Simulation summary

With r2SCAN, we obtain for the Cr interstitial in Al7BN8 (space group Cm) (an ordered alloy) (remark: a lower state may be missing) a local moment on the Cr atom (charge +3, in its PAW sphere) of 2.48 μB, a local moment on the Cr atom (charge +1, in its PAW sphere) of 2.47 μB, a local moment on the Cr atom (charge 0, in its PAW sphere) of 1.84 μB, a local moment on the Cr atom (charge -1, in its PAW sphere) of 1.41 μB, a local moment on the Cr atom (charge -2, in its PAW sphere) of 2.20 μB and a local moment on the Cr atom (charge -3, in its PAW sphere) of 2.64 μB.

With LAK on r²SCAN geometries, we obtain for a Zn atom (bonded to 4 O; 3.87 Å from the defect) at an O vacancy holding one H (charge -1; as H on metal; the missing O was bonded to 1 In and 3 Zn; nearest metals Zn at 1.7 Å, Zn at 1.9 Å, Zn at 2.0 Å, In at 2.4 Å and Zn at 3.6 Å) in amorphous oxide with a metal composition of In:Ga:Zn = 1:1:4 (remark: such values missed their lab check; a learned potential made the glass; it may ionize in a larger cell; metals trap two of the electrons, and in HSE06 such forms are almost never as stable as charge +1; includes a lasting rearrangement of the glass) a quadrupole coupling C_Q of ⁶⁷Zn of -25.1 MHz.

With LDA, we obtain for wurtzite Zn0.67Mg0.33O with 16.7% Ca on the cation sublattice (stress-free, one quasi-random Zn24Mg16Ca8O48 cell) (remark: not checked against measurements) an electromechanical coupling kt² of 23.7 %.

With G0W0 from r²SCAN + r²SCAN relaxation energies, we obtain for substitutional Pb on the Si site in zircon-type hafnium(IV) silicate (remark: spin-orbit coupling matters here, and is left out; a charge may not be stable; the host's gap may be too narrow; not converged with the cell's size; not checked against measurements) a transition level above valence band (0/-1) of 4.59 eV and a transition level above valence band (-1/-2) of 4.55 eV.

Calculations on an O atom (in O3Ru; bonded to Ru, and to Si of the surface; O-Ru 2.10 Å, O-surface Si 1.58 Å) of reacted RuO4 (split into O3Ru (on Co and Si) and O (on Co and Si)) on pristine CoSi2(111) terminated by a complete Si–Co–Si triple layer (coverage 0.91 per nm²) with PBEsol ΔSCF on r²SCAN+rVV10 geometries (remark: its lab check passed, but had no case like this; other products may be lower) yield a core-level O 1s binding energy (from the Fermi level, calibrated to one measured line) of 529.16 eV.

With r²SCAN with semicore states, we obtain for an In atom (bonded to 5 O at 2.05 to 2.52 Å) in amorphous In-Ga-Zn oxide (In:Ga:Zn = 2:3:1) (defect-free, quenched sample 8) (remark: such values missed their lab check, which had only other elements; a learned potential made the glass) a quadrupole coupling C_Q of ¹¹⁵In of 221 MHz.

With transition-state theory with Eckart tunneling on r²SCAN-D4//ωB97X-D3(BJ), we obtain for the gas-phase oxidative addition TaHCp2 + N2H4 → TaH(NH2)2Cp2 (remark: the same calculation in ωB97M-V missed its lab check on rates; needs a change of spin, so may be far slower; may be far slower at low pressure; a path in another spin may be far faster; strong spin-orbit coupling is left out) a log10 of the rate constant in cm³ molecule⁻¹ s⁻¹ (100 °C, triplet path, high-pressure limit) of -26.9, a log10 of the rate constant in cm³ molecule⁻¹ s⁻¹ (200 °C, triplet path, high-pressure limit) of -25.0, a log10 of the rate constant in cm³ molecule⁻¹ s⁻¹ (300 °C, triplet path, high-pressure limit) of -23.4 and a log10 of the rate constant in cm³ molecule⁻¹ s⁻¹ (400 °C, triplet path, high-pressure limit) of -22.0.

With optB86b-vdW on r²SCAN geometries, we obtain for substitutional Sb on the Ni site in nickel disilicide (space group Fm-3m) (rich limits set by the pure elements or spontaneous vacancies, ignoring other compounds) (remark: not checked against measurements) a solution energy (Ni-rich, Sb from bulk Sb) of 5.28 eV and a solution energy (Si-rich, Sb from bulk Sb) of 4.29 eV.

Calculations on substitutional vanadium on the Si site in 4H-carborundum (space group P63mc) (4H polytype, charge 0, spin 1/2, on the quasi-cubic site of Si, about Cs symmetry, nucleus: V with 4 C at 1.95 to 1.99 Å, part of the defect and with the most spin) with DD-PBE0 on HSE06 geometries yield a net spin on the atom (in its Voronoi cell) of 0.981 electrons.

With HSE06-D3(BJ)//r²SCAN+rVV10, we obtain for the reaction Si-H* + SiH2(NEt2)2 → Si-NEt2* + SiH3(NEt2) (ligand's swap with surface hydrogen) on H-terminated Si(100)-(2×1) with one H per dimer atom (1.18 nm² cell) (remark: not checked against measurements) an adsorption energy before reaction (negative if bound) of -0.77 eV, a reaction energy (from the separated reactants to the separated products) of 0.03 eV, a reaction energy (from the separated reactants to the adsorbed products, before desorption) of -0.55 eV and a desorption energy of the gaseous product of 0.58 eV.

Calculations on the etch step (*N)2(*NH)GaBr → the surface without it + GaBr(g) (GaBr leaving; once the site has reacted with 1 HBr) on clean (10-10) facet of GaN (0.99 nm² cell) with r²SCAN+rVV10 (remark: it's only for a move to another site; the saddle covers only part of the step; the saddle may be that of another motion; so low a frequency is only rough) yield a lower bound on the transition state's imaginary frequency of 30 cm-1.

With rev-vdW-DF2, we obtain for the reaction RhCl(PF3)2* + Al(CH3)2* → Al(CH3)2Cl* + Rh(PF3)2* on Rh(100) a Rh-Cl distance in the transition state (breaking bond) of 3.45 Å, a Cl-Al distance in the transition state (forming bond) of 2.68 Å, a magnitude of the transition state's imaginary frequency (rigid slab) of 97 cm-1, a net Bader charge on the adsorbate in the transition state of 0.41 e and a zero-point correction to the forward barrier of 0.00 eV.

Calculations on an O atom (neighbours In at 2.09 Å (which has 6 O), In at 2.10 Å (5 O), In at 2.30 Å (6 O)) in amorphous InGaZnO4 (cooled at 270 K/ps) (defect-free, quenched sample 8, rearranged to a lower form, 1 eV broadening, energy scale calibrated to ZnO's measured peak) with r²SCAN with half a core hole (remark: such values missed their lab check; a learned potential made the glass) yield an onset of the O K-edge absorption (where the cross-section reaches 0.25 Mb) of 530.90 eV, a centroid of the O K-edge absorption (over 528 to 548 eV) of 538.34 eV, a peak energy of the O K-edge absorption (1st of 4 peaks) of 532.9 eV, a peak energy of the O K-edge absorption (2nd of 4 peaks) of 535.6 eV, a peak energy of the O K-edge absorption (3rd of 4 peaks) of 537.7 eV and a peak energy of the O K-edge absorption (4th of 4 peaks) of 543.5 eV.

Calculations on a Ga atom (bonded to 4 O; 3.60 Å from the defect) at an O vacancy with one H 3.0 Å away (charge -1; as H on metal; the missing O was bonded to 2 Ga and 2 Zn; the metals nearest to the vacant site are Ga at 1.1 Å, Ga at 1.7 Å, Zn at 2.5 Å, Ga at 3.2 Å and Zn at 3.4 Å) in amorphous Ga-Zn mixed oxide with a molar Ga-to-Zn ratio of 2:1 with r2SCAN (remark: not checked against measurements; a learned potential made the glass; metals trap two of the electrons; includes a lasting rearrangement of the glass; without the cell's charged background, about 0.2 eV higher per unit of positive charge; with the core hole its sign may differ) yield an initial-state Ga 1s binding-energy shift (relative to its element's mean in the defect-free film) of 0.11 eV and an initial-state Ga 1s binding-energy shift (relative to the same atom without the defect) of -0.03 eV.

With r²SCAN ΔSCF on r²SCAN+rVV10 geometries, we obtain for a surface O atom (bonded to H and Si, and to Al of the adsorbate; level with the adsorbate-free surface's top heavy atom) beside the adsorbed product of the step O-AlEt2* → O-Al(CH2CH2)* + C2H6 (earlier: AlEt3 monomer binds at O-H and loses Et as C2H6) on (101) face of alpha-cristobalite SiO2 carrying 4.9 hydroxyls per square nanometre as single silanols (coverage 0.61 per nm²) (remark: its lab check passed, but had no case like this; the product may have lower forms) a core-level O 1s binding energy (from the vacuum level of the adsorbate-free surface, calibrated to one measured line) of 540.32 eV, a core-level O 1s binding-energy shift (relative to the substrate's own line) of 2.35 eV, an initial-state part of the O 1s shift (relative to the substrate's own line) of 1.97 eV and a final-state (screening) part of the O 1s shift (relative to the substrate's own line) of 0.38 eV.

With r²SCAN+rVV10, we obtain for wurtzite-phase ZnO in which selenium occupies 8.33% of the anion positions (stress-free, Zn48O44Se4 cell, uniform polarization reversal through the layered hexagonal structure) (remark: this method missed its lab check; real films switch at far lower fields) an intrinsic coercive field from the path's steepest slope (forward) of 24.3 MV/cm and an intrinsic coercive field from the path's steepest slope (backward) of 24.3 MV/cm.